DFT results

We ran PBEsol on La4LuSc3O12 (P-1) and found that its average electron effective mass is 1.35 m_0.